- InAl3As3Sb (Cm), (010) surface, 10.4 Å film: r²SCAN E_surf 0.69 J m-2
- InBiO4 (Cmmm), (100) surface, 10.2 Å film: HISS (remark: doubtful: it includes the strain energy of another functional's geometry) E_surf 2.09 J m-2
- Fe5Ir (Cmmm), (100) surface, 4.0 Å film: PBEsol E_surf 2.70 J m-2
- (001)-oriented NbRh surface (P2/m), 11.3 Å slab: HSE03 (remark: doubtful: it includes the strain energy of another functional's geometry) E_surf 2.19 J m-2